First-principles data

formula, symmetry, system, theory, remark, result
Al3Fe6GaRe6, No. 42, -, r2SCAN, -, density of states within about 0.4 eV of the Fermi energy 0.682 states/eV per atom; spin polarisation near the Fermi level -10.48 %; maximum site-projected spin moment 2.844 μ_B
CuPtSrZn, No. 160, "neutral zinc-on-platinum antisite defect, 32-atom simulation cell", r2SCAN, -, density of states within about 0.4 eV of the Fermi energy 0.364 states/eV per atom
HfIrRuSc, No. 44, -, HSE06, -, calculated band gap E_g 0.00 eV
CuPd2Sn, No. 225, -, PBEsol, -, atomic volume 15.1 A^3/atom
NbIr5, P2/m, -, PBEsol, -, density of states within about 0.4 eV of the Fermi energy 0.679 states/eV per atom; polycrystalline shear modulus in the Voigt-Reuss-Hill approximation 218.3 GPa; Young's modulus E in the Hill approximation 543.2 GPa; Poisson's ratio (Hill) 0.244; aggregate compressional wave velocity V_P 5.653 km s⁻¹; aggregate shear-wave velocity V_S 3.290 km s⁻¹
strontium digermanide, No. 166, -, LDA, doubtful: it includes the strain energy of another functional's geometry, ΔE_f -0.54 eV/atom
La2O2Sn3Y4, No. 139, -, PBEsol, "doubtful: the average over energy may be far from the value at the Fermi level itself, and can even change the other way", density of states within about 0.4 eV of the Fermi energy 0.543 states/eV per atom
Sc2PSe, Pmmn, -, r2SCAN, -, density of states within about 0.4 eV of the Fermi energy 0.372 states/eV per atom
Ca2NPdRh, No. 123, "neutral vacant palladium site, 40-atom simulation cell", PBEsol, "doubtful: the average over energy may be far from the value at the Fermi level itself, and can even change the other way", density of states within about 0.4 eV of the Fermi energy 0.437 states/eV per atom
potassium tin tribromide, No. 63, "(100) surface, 6.4 Å slab", r2SCAN, doubtful: it includes the strain energy of another functional's geometry, surface energy σ 0.21 J/m²
Ba2Bi2O2Te3, No. 12, "neutral vacant barium site, 27-atom cell, μ_i = μ_i(pure element)", rMS-RPBEl, doubtful: it includes the strain energy of another functional's geometry, ΔE_f 6.30 eV
Ag5Al, -, "(11-20) film, about 9 Å thick ({110} on the underlying cubic axes), with Pd for the outermost Ag", HISS, -, density of states within about 0.2 eV of the Fermi energy 0.283 states/eV per atom
La2FeZnO6, R-3, -, r2SCAN+rVV10, doubtful: the cell's symmetry or starting geometry may have kept it from a lower structure, density of states within about 0.4 eV of the Fermi energy 0.150 states/eV per atom; spin polarisation near the Fermi level 96.87 %
Hf4N4V, No. 87, -, r2SCAN, -, atomic volume 12.1 A^3/atom
Al3GaIn4Sb8, No. 160, "lead substituting for indium (site 1 of 2), sublattice concentration 1/8", r2SCAN, -, substitution energy E_sub 1.14 eV
CoGe2O7Sr2, No. 113, "gallium substituting for cobalt, sublattice concentration 1/4", PBEsol, -, substitution energy E_sub -1.72 eV
HfZr3Sn2N2, P3m1, "neutral Zr-on-Hf antisite, 32-atom cell", OFR2, doubtful, density of states within about 0.4 eV of the Fermi energy 0.477 states/eV per atom
CaSnO3, R-3, "Ir substituting for Ca, 1 in 8", HSE06, doubtful: it includes the strain energy of another functional's geometry, substitution energy E_sub 9.02 eV
Ga5InSe3Te3, No. 8, "two-dimensional crystal, 2 monolayers", HISS, -, "calculated direct gap E_g,dir 2.453 eV"
LaNO2Sc2, No. 164, -, OFR2, -, density of states within about 0.2 eV of the Fermi energy 0.189 states/eV per atom
Cs2PdTe2, No. 71, -, r2SCAN+rVV10, -, direction-averaged hole mass m_h (harmonic mean) 0.733 m0
Ir2Mg6Rh, -, "(0001)-oriented slab, film thickness ~8 Å, plane indexed on the ordered lattice, In replacing the outermost Mg atoms", HISS, doubtful, work function 3.45 eV
BiGaHRb, No. 156, -, PBEsol+D3(BJ), doubtful: it includes the strain energy of another functional's geometry, ΔE_f -0.25 eV/atom
Ni4Pd, -, "(110)-oriented slab, ~9 Å thick ({100} of the parent cubic lattice), outermost Pd replaced by Pt", LDA, -, density of states within about 0.2 eV of the Fermi energy 1.775 states/eV per atom; spin polarisation near the Fermi level -74.47 %; maximum site-projected spin moment 0.753 μ_B